hexagonal InGaO₃, (101̄0)-oriented surface, 11.5 Å film; HSE06@PBE; electron affinity 4.67 eV
rhombohedral antimony selenide, two-dimensional (2D) nanosheet, 3 layers; PBE+D3(BJ); electron affinity 4.92 eV; vs experimental value: Sb2Se3 (Pnma): electron affinity 4.15 eV
C in Fd-3m, (110) surface, 10.1 Å film, hydrogen-capped; HSE06@PBE; electron affinity 0.80 eV
hexagonal cesium magnesium chloride in #194, (112̄0)-oriented surface, 7.4 Å film; AM05; electron affinity 1.20 eV
AgInAsI in #160, (112̄0)-oriented surface, 8.6 Å film; DFT-PBE; electron affinity 3.91 eV
Ga4AlP5 in R3m, (11-20) surface, 7.7 Å film; AM05; electron affinity 4.19 eV
Mg₃SSe₂ in #164, (101̄0)-oriented surface, 13.1 Å film; DFT (r2SCAN); electron affinity 3.40 eV
Pb3Sn2S5 in C2/m, (010) surface, 5.8 Å film; PBE0@PBE; electron affinity 2.21 eV